Simulation summary

With r2SCAN+rVV10, we obtain for a Pbcn ZrO2 (111) slab in vacuum (3 cation layers) (5.0 x 5.6 x 5.2 Å reference cell for hkl, uncovered surfaces) (remark: not checked against measurements; the Pbcn crystal isn't quite a minimum; the film left that phase as it relaxed, and what it became depends on the search) a cation layer 1–2 spacing (surface layer = 1, avg. of both sides) of 2.862 angstrom.
Calculations on a free-standing (100) film of 8 cation layers cut from rock salt (Fm-3m) MgO (at -2% biaxial strain, bare) with r2SCAN+rVV10 (remark: not checked against measurements) yield a cation layer 1–2 spacing (surface layer = 1, avg. of both sides) of 2.099 angstrom, a cation layer 2–3 spacing (surface layer = 1, avg. of both sides) of 2.123 angstrom, a cation layer 3–4 spacing (surface layer = 1, avg. of both sides) of 2.116 angstrom and a cation layer 4–5 spacing (surface layer = 1, avg. of both sides) of 2.119 angstrom.
Calculations on an antipolar Pbca Hf0.5Zr0.5O2 (211) slab in vacuum (5 cation layers) (orientation given in the axes of a 10.0 × 5.2 × 5.1 Å cell, Hf planes alternating with Zr planes, 4 H2O per surface, in-plane cell area 90 Å²) with r2SCAN+rVV10 (remark: not checked against measurements; sensitive to the arrangement of H) yield a cation layer 1–2 spacing (numbering from the higher-E_vac side) of 2.962 angstrom, a cation layer 2–3 spacing (numbering from the higher-E_vac side) of 2.948 angstrom, a cation layer 3–4 spacing (numbering from the higher-E_vac side) of 2.950 angstrom and a cation layer 4–5 spacing (numbering from the higher-E_vac side) of 2.938 angstrom.
With r2SCAN+rVV10, we obtain for a freestanding GaN thin film with (0001) orientation and 2 cation layers derived from the wurtzite structure (P63mc) (2×2 periodicity, ion pairs adsorbed at 3 per 35 Å², OH⁻ on the positive side and H⁺ on the negative side) (remark: not checked against measurements) a d_1,2 (cation layers numbered from the P+ surface) of 2.591 angstrom.
Calculations on an isolated GeO2(110) slab of 4 cation planes built from the α-PbO2-like Pbcn phase (4.3 x 5.3 x 4.8 Å reference cell for hkl, uncovered surfaces) with r2SCAN+rVV10 (remark: not checked against measurements) yield a cation layer 1–2 spacing (surface layer = 1, avg. of both sides) of 3.323 angstrom and a cation layer 2–3 spacing (surface layer = 1, avg. of both sides) of 3.329 angstrom.
With r2SCAN+rVV10, we obtain for a freestanding ZnO thin film with (10-10) orientation and 4 cation layers derived from the wurtzite structure (P63mc) (pristine surface) (remark: not checked against measurements) a cation layer 1–2 spacing (surface layer = 1, avg. of both sides) of 2.697 angstrom and a cation layer 2–3 spacing (surface layer = 1, avg. of both sides) of 2.768 angstrom.
Calculations on a free-standing (100) film of 6 cation layers cut from antipolar orthorhombic (Pbca) HfO2 (indexed on a 10.0 × 5.2 × 5.0 Å cell, in-plane lattice relaxed, with areas as cut, bare) with r2SCAN+rVV10 (remark: not checked against measurements) yield a cation layer 1–2 spacing (surface layer = 1, avg. of both sides) of 2.241 angstrom, a cation layer 2–3 spacing (surface layer = 1, avg. of both sides) of 2.689 angstrom and a cation layer 3–4 spacing (surface layer = 1, avg. of both sides) of 2.290 angstrom.
Calculations on free-standing α-Ga2O3 in the corundum structure (R-3c, (11-20) slab, thickness = 7 cation layers) (5.0 x 5.0 x 13.4 Å reference cell for hkl, uncovered surfaces) with r2SCAN+rVV10 (remark: not checked against measurements) yield a cation layer 1–2 spacing (surface layer = 1, avg. of both sides) of 2.580 angstrom, a cation layer 2–3 spacing (surface layer = 1, avg. of both sides) of 2.499 angstrom and a cation layer 3–4 spacing (surface layer = 1, avg. of both sides) of 2.495 angstrom.